Calculated properties

Task: estimate the r²SCAN+rVV10 result for the reaction O-GaEt2* + O3 → O-GaEt(OOOEt)* (oxidant's insertion; following O-H* + GaEt3 → O-GaEt2* + C2H6; the grafted Ga is bonded to one O and one OH of the surface) on α-cristobalite SiO2(101) with single silanols (one OH per surface Si) at 4.9 per nm² (1.63 nm² cell) (remark: the saddle covers only a later part of the step).
Answer: zero-point-energy correction to the energy barrier from the initial state of the path 0.00 eV and ΔZPE of the transition state relative to the separated reactants -0.04 eV

Q: What does r²SCAN+rVV10 give for the band of the O-H stretch of OH bonded to Ga and In (one mode per cell) at the reacting site after the step O-H* + AlMe3 → O-AlMe2* + CH4 on amorphous InGaZnO4 with 6.9 OH/nm² (1.2 nm² cell) (remark: such values missed their lab check in r2SCAN+rVV10; one small patch, and a learned potential made the glass; the product may have lower forms)?
A: The ν̃_harm is 3807 cm⁻¹, the anharmonic frequency (Morse estimate) is 3621 cm⁻¹ and the harmonic frequency ω of the deuterated analog (D for H) is 2772 cm⁻¹.

Task: estimate the PBEsol result for the band of the bend of SiH bonded to three Si (the lower in wavenumber of 2 such; 7 modes per cell) at the reacting site after the step Si-H* + Ir(acac)3 → Si-Ir(acac)2* + Hacac on (2×1)-reconstructed Si(100) surface with each dimer atom capped by a single H (1.2 nm² cell) (remark: the product may have lower forms).
Answer: ω_harm (intensity-weighted mean) 569 cm⁻¹

Task: estimate the r²SCAN molecular dynamics result for the recoil ejection of Hf from the surface of reconstructed, initially unterminated m-HfO2(001) with 2 Cl substituting for each O (2.8 per nm²) (kick along the outward normal to the Hf atom, which has 4 Hf-O and 2 Hf-Cl bonds to the surface and lies 3.39 Å below the highest atom, 1.06 nm² cell at 0 K, one trajectory after a recoil of 15.22 eV) (remark: may be off, as the trajectory didn't conserve energy well).
Answer: ΔE_pot at 192.31 fs 10.28 eV, ΔE_pot at 291.3 fs 10.23 eV, ΔE_pot at 354.3 fs 11.28 eV, ΔE_pot at 405.3 fs 11.23 eV, ΔE_pot at 483.82 fs 10.24 eV and ΔE_pot at 549.82 fs 10.38 eV

Q: What does PBEsol (partly with r²SCAN force constants) + T-matrix give for Al on Ge's site in rutile GeO2 (P42/mnm) (charge -1) (remark: not checked against measurements; the defect's scattering is probably a little low; a charged defect's resonance can depend on the cell's size)?
A: The lowest resonance frequency of phonon scattering from scattering phase shifts, sharp and broad resonances alike is 6.0 THz.

Q: What does r2SCAN give for an O atom (bonded to 3 Ga; 3.62 Å from the defect) at an O vacancy (charge +2; the missing O was bonded to 1 Ga and 2 Zn; nearest metals Zn at 2.0 Å, Ga at 2.0 Å, Zn at 2.2 Å, Ga at 3.2 Å and Zn at 3.2 Å) in amorphous Ga-Zn-O with Ga:Zn = 1:2 (remark: such values missed their lab check; a learned potential made the glass; includes a lasting rearrangement of the glass)?
A: The ¹⁷O quadrupole coupling constant (C_Q) is 5.28 MHz and the electric-field-gradient (EFG) asymmetry η is 0.31.

Task: estimate the HSE06 ΔSCF on r²SCAN geometries result for an O atom (neighbours Ga at 2.04 Å (which has 5 O), In at 2.14 Å (5 O), Zn at 2.18 Å (4 O), In at 2.29 Å (6 O); 2.96 Å from the defect) at an O vacancy (charge +2; the missing O was bonded to 4 In; nearest metals In at 2.2 Å, In at 2.6 Å, In at 2.7 Å, In at 3.1 Å and In at 3.6 Å) in amorphous In-Ga-Zn oxide (In:Ga:Zn = 3:1:1) (remark: not checked against measurements; a learned potential made the glass; without the cell's charged background, about 0.2 eV higher per unit of positive charge).
Answer: O 1s XPS binding energy shift vs. the mean over O atoms in the defect-free film 0.44 eV

Q: What does HSE06 on r²SCAN geometries give for an O atom (bonded to 4 In; 3.16 Å from the defect) at an O vacancy holding one H (charge +1; as H on metal; the missing O was bonded to 2 In and 1 Ga; nearest metals In at 1.9 Å, In at 2.1 Å, Ga at 2.7 Å, Ga at 3.1 Å and Ga at 3.4 Å) in amorphous In-Ga-Zn oxide (In:Ga:Zn = 3:2:1) (remark: such values missed their lab check; a learned potential made the glass)?
A: The ¹⁷O quadrupole coupling constant (C_Q) is 1.51 MHz.

Q: What does harmonic transition-state theory on optB88-vdW//rev-vdW-DF2 give for the reaction Ru(cymene)(chd)* → Ru(chd)* + cymene* on Ru(10-15) precovered with 5.9 NH per nm² (1.69 nm² cell, chd: 1,3-cyclohexadiene, cymene: p-cymene) (remark: the same calculation in rev-vdW-DF2 missed its lab check on clean surfaces' barriers; the layer rearranges into a higher form than its reference, and a lower one may exist; an adsorbate's ring lies on the surface, and has nearly left its metal; an adsorbed state may be short-lived; the barrier may be far too high, as the path may not begin at the reactant's lowest pose; the search may have missed a lower arrangement of the layer; may be too fast, as any rise to the separated fragments isn't counted)?
A: The log10(k1/s⁻¹), forward step, T = 200 °C is 1.8, the log10(k1/s⁻¹), forward step, T = 300 °C is 3.8 and the log10(k1/s⁻¹), forward step, T = 400 °C is 5.2.

Q: What does TASK give for O vacancy in the vicinity of the a-SiO2/a-La2O3 interface (3.1 Å into the amorphous La2O3 from interface 1, at a site bonded to 4 La) (remark: one site in one model; the glass itself may hold the carrier; a charge may be bound only by the small cell; the same calculation in HSE06 missed its lab check)?
A: The ε(0/-1) − E_VBM, a-La2O3 is 4.08 eV.

Task: estimate the r²SCAN ΔSCF on r²SCAN+rVV10 geometries result for a surface Ti atom (bonded to 5 N, and to Cl of the adsorbate; 0.1 Å below the adsorbate-free surface's top heavy atom; one of 2 alike) beside the adsorbed product of the step TiCl3* → TiCl2* + Cl* (earlier: TiCl4 dissociates at its bond to Cl) on pristine TiN (100) facet (coverage 0.86 per nm²) (remark: its lab check passed, but had no case like this; the product may have lower forms).
Answer: titanium 2p3/2 core-electron binding energy shift (ΔCEBE) from the same level in the substrate 0.12 eV, initial-state term of ΔEB(Ti 2p3/2) relative to the substrate line 0.18 eV and core-hole screening contribution to the Ti 2p3/2 BE shift relative to the substrate signal -0.06 eV

Q: What does r²SCAN+rVV10 give for polar orthorhombic (Pca21) Hf0.5Zr0.5O2 with Y on 6.25% of the cation sites and P on 6.25% of the cation sites (stress-free, one quasi-random Hf14Zr14Y2P2O64 cell, single domain, axis 1 the long one and 3 along the polarization as counted from fluorite) (remark: not checked against measurements; functionals disagree widely)?
A: The e33 piezoelectric coefficient is -0.79 C/m².

Task: estimate the HSE06+rVV10 on r²SCAN+rVV10 geometries result for single Re atom on free-standing monolayer 1H-WS2 with one S of the top layer substituted by O (remark: not checked against measurements; assumes that the spin changes freely; a lower state that displaces an atom of the sheet isn't counted).
Answer: out-of-plane migration barrier through the layer, starting at the deepest site 3.20 eV

Task: estimate the binary-encounter-Bethe (BEB) theory on Hartree-Fock orbitals with an ωB97M-V threshold result for gaseous Re(OH)4 (name: tetrahydroxorhenium) (remark: not checked against measurements; its ionization threshold is unsure).
Answer: electron-impact ionisation rate coefficient for Maxwellian electrons at kT = 2 eV 1.8e-16 m³/s

Task: estimate the HSE06 ΔSCF on r²SCAN geometries result for an In atom (with a share of the trapped electrons; neighbours O at 2.06, 2.13, 2.23 and 2.27 Å; nearest metal In at 2.71 Å; 2.03 Å from the defect) at an O vacancy with one H 3.7 Å away (charge -1; as H on metal; the missing O was bonded to 2 In and 1 Ga; the metals nearest to the vacant site are In at 2.0 Å, In at 2.0 Å, In at 3.4 Å, In at 3.4 Å and In at 3.5 Å) in amorphous In-Ga-O with In:Ga = 3:1 (remark: not checked against measurements; a learned potential made the glass; metals trap two of the electrons, and in HSE06 such forms are almost never as stable as charge +1; without the cell's charged background, about 0.2 eV higher per unit of positive charge).
Answer: In 3d XPS binding energy shift vs. the mean over In atoms in the defect-free film -0.27 eV

Task: estimate the RPBE result for substitutional Ir solute on the Co site at the core of a basal-slip ⟨a⟩ edge dislocation in cobalt metal (P6_3/mmc, No. 194) (Burgers vector 1/3⟨11-20⟩, line along ⟨1-100⟩, glide plane (0001), one defect per 8.7 Å of line).
Answer: nearest-neighbor distance of Ir at the dislocation core 2.54 angstrom, net charge of Ir at the dislocation core from Löwdin population analysis -0.17 e, Hirshfeld magnetic moment of Ir at the dislocation core 0.51 μ_B, distance from the dislocation core center to the most stable site 5.4 angstrom and excess Voronoi volume of its most stable site in the clean dislocation core 4.3 %